First-principles data

LiInMo3O8 (P3m1) was studied in r2SCAN+U, where its In 5s orbital occupancy per atom equals 0.5, its In 5s-band center vs. VBM (occupied states) equals -6.11 eV, its In 5p orbital occupancy per atom equals 0.7, its In 5p-band center vs. VBM (occupied states) equals -4.89 eV, its Mo 4d orbital occupancy per atom equals 3.9 and its Mo 4d-band center vs. VBM (occupied states) equals -3.40 eV. Within r2SCAN+rVV10, C$_{13}$H$_{11}$N$_3$O$_2$ (#9) is found to have a C 2p orbital occupancy per atom of 2.8, a C 2p-band center vs. VBM (occupied states) of -5.23 eV, a H 1s orbital occupancy per atom of 0.7, a H 1s-band center vs. VBM (occupied states) of -6.41 eV, an O 2p orbital occupancy per atom of 4.4 and an O 2p-band center vs. VBM (occupied states) of -4.15 eV. Within DFT-r2SCAN, Ca2Pt4GaAl3 (P-4m2) is found to have an Al 3p orbital occupancy per atom of 2.3 and a DOS-weighted average of E − E$_F$ over occupied Al 3p states of -3.59 eV. Within DFT-r2SCAN, CeReB$_4$ (#55) is found to have a Ce 5d orbital occupancy per atom of 2.3, a DOS-weighted average of E − E$_F$ over occupied Ce 5d states of -4.02 eV, a Ce 4f orbital occupancy per atom of 1.0, a DOS-weighted average of E − E$_F$ over occupied Ce 4f states of -1.13 eV, a Re 5d orbital occupancy per atom of 5.6 and a DOS-weighted average of E − E$_F$ over occupied Re 5d states of -3.16 eV. Within DFT-r2SCAN, Zr$_4$Pd$_7$Ga$_6$ (#229) is found to have a Ga 4p orbital occupancy per atom of 2.3 and a DOS-weighted average of E − E$_F$ over occupied Ga 4p states of -3.15 eV. Within DFT-r2SCAN, Ca5MnPb3 (P63/mcm) is found to have a Mn 3d orbital occupancy per atom of 5.3, a DOS-weighted average of E − E$_F$ over occupied Mn 3d states of -4.22 eV, a Pb 6s orbital occupancy per atom of 1.8, a DOS-weighted average of E − E$_F$ over occupied Pb 6s states of -8.41 eV, a Pb 6p orbital occupancy per atom of 4.2 and a DOS-weighted average of E − E$_F$ over occupied Pb 6p states of -1.49 eV. Within DFT-r2SCAN, ScAlO$_3$ (#11) is found to have a Sc 3d orbital occupancy per atom of 1.2, a Sc 3d-band center vs. VBM (occupied states) of -2.14 eV, an Al 3p orbital occupancy per atom of 0.7, an Al 3p-band center vs. VBM (occupied states) of -3.26 eV, an O 2p orbital occupancy per atom of 5.1 and an O 2p-band center vs. VBM (occupied states) of -1.95 eV. Within DFT-r2SCAN, InAsO$_4$·H$_2$O (#2) is found to have an As 4s orbital occupancy per atom of 0.5, an As 4s-band center vs. VBM (occupied states) of -8.25 eV, an As 4p orbital occupancy per atom of 1.2, an As 4p-band center vs. VBM (occupied states) of -4.42 eV, an O 2p orbital occupancy per atom of 4.9 and an O 2p-band center vs. VBM (occupied states) of -2.49 eV. Ce5Ge3C (Pm) was studied in DFT-r2SCAN, where its Ce 5d orbital occupancy per atom equals 2.1, its Ce 4f orbital occupancy per atom equals 1.1, its DOS-weighted average of E − E$_F$ over occupied Ce 4f states equals -0.55 eV, its Ge 4s orbital occupancy per atom equals 1.4, its DOS-weighted average of E − E$_F$ over occupied Ge 4s states equals -7.80 eV and its Ge 4p orbital occupancy per atom equals 2.9. Cs$_2$CdI$_3$Cl (#71) was studied in r2SCAN+rVV10, where its Cs 5p orbital occupancy per atom equals 6.0, its Cs 5p-band center vs. VBM (occupied states) equals -6.96 eV, its Cd 4d orbital occupancy per atom equals 10, its Cd 4d-band center vs. VBM (occupied states) equals -7.47 eV, its I 5p orbital occupancy per atom equals 5.7 and its I 5p-band center vs. VBM (occupied states) equals -0.80 eV. Within DFT-r2SCAN, YbPuRu$_2$ (#166) is found to have an Yb 5d orbital occupancy per atom of 1.7, a DOS-weighted average of E − E$_F$ over occupied Yb 5d states of -2.35 eV, an Yb 4f orbital occupancy per atom of 13.5, a DOS-weighted average of E − E$_F$ over occupied Yb 4f states of -0.82 eV, a Pu 6d orbital occupancy per atom of 2.6 and a DOS-weighted average of E − E$_F$ over occupied Pu 6d states of -2.80 eV. Within r2SCAN+rVV10, SrCaAu$_2$Sb$_2$ (#164) is found to have an Au 5d orbital occupancy per atom of 9.8, a DOS-weighted average of E − E$_F$ over occupied Au 5d states of -5.48 eV, a Sb 5s orbital occupancy per atom of 1.7, a DOS-weighted average of E − E$_F$ over occupied Sb 5s states of -10.28 eV, a Sb 5p orbital occupancy per atom of 4.4 and a DOS-weighted average of E − E$_F$ over occupied Sb 5p states of -3.36 eV.